Formula	Space group	System	Method	Result	experiment
Kr	No. 225	4 GPa	evGW0@r²SCAN	calculated lowest direct bandgap 11.63 eV	Kr (solid, Fm-3m) at ambient pressure: band gap 11.6 eV (single crystal)
HgMoO4	P2/c	-	DD-r²SCANH	calculated lowest direct bandgap 3.329 eV; 50th-percentile optical transition energy 6.552 eV	-